MgH4ZnO4, neutral O vacancy (2-fold site) in a sheet, 20-atom cell by DFT-LDA (remark: doubtful) -> electron affinity 1.29 eV
AuAg [Pmmn], (010) surface, thickness t = 12.1 Å by GGA-PBE (remark: doubtful: it includes the strain energy of another functional's geometry) -> surface energy 0.82 J/m2
Cd2SSe [P3m1], (11-20) surface, 4.3 Å film by PBE+D3(BJ) -> electron affinity 3.77 eV
BaCdSbF [P4/nmm], (100) surface, 9.3 Å film by GGA-PBE -> electron affinity 2.37 eV